First-principles data

We ran r2SCAN-D4//ωB97X-D3(BJ) on gaseous TiCl3(NEtMe) (name: trichloro(ethylmethylamido)titanium) (remark: not checked against measurements) and found that its vertical ionization energy is 8.96 eV, its EA (vertical) is 1.18 eV, its adiabatic electron affinity (AEA) is 1.75 eV and its anion vertical detachment energy is 2.04 eV.